DFT results

Task: estimate the non-spin-polarized r2SCAN+rVV10//rev-vdW-DF2 in VASP result for the surface reaction SiHN(CH₃)₂(ads) → N(CH₃)₂(ads) + SiH(ads) on HfSi(210) (remark: the same calculation in rev-vdW-DF2 missed its lab check; these minima needn't be the lowest).
Answer: forward barrier height from the neighbouring reactant-side minimum to the transition state 0.536 eV and ETS − E(local minimum just after the TS) 0.162 eV